Crystal & Space group & Case & Method & Remark & Result \\
\hline
Sc2Au4Cu2B & I4/mmm & - & PBEsol & - & lowest optical phonon at the zone centre (negative if imaginary) -42.09 cm⁻¹ \\
CrB-type yttrium monosilicide & - & +0.8% uniaxial strain along [100] & r2SCAN & without LO-TO splitting & highest zone-center phonon frequency 339 cm⁻¹ \\
Y6Al2O & Fm-3m & - & r2SCAN & without LO-TO splitting & highest zone-center phonon frequency 362 cm⁻¹ \\
PdAgO2 & Pmmm & +1% biaxial strain in the (001) plane & HSE06 & - & lowest optical phonon at the zone centre (negative if imaginary) 123.7 cm⁻¹ \\
Ta$_{2}$ScLaO$_{8}$ & C2 & biaxially strained by -1% in the (100) plane & r2SCAN & - & static dielectric constant 30.3 \\
Y$_2$AgP$_2$O & #12 & - & MACE-MPA-0 (machine-learned potential) & - & shear modulus (Hill average) 42.87 GPa; Young's modulus (Hill average) 110.2 GPa; Poisson's ratio (Hill average) 0.285; longitudinal speed of sound in a polycrystal 5.171 km/s; transverse speed of sound in a polycrystal 2.836 km/s; elastic Debye temperature 353.5 K \\
ZrZn$_5$ & #65 & - & PBEsol & - & lowest optical phonon at the zone centre (negative if imaginary) 87.99 cm⁻¹ \\
K$_4$AuICl$_2$ & #10 & - & rev-vdW-DF2 & - & formation energy -1.56 eV per atom \\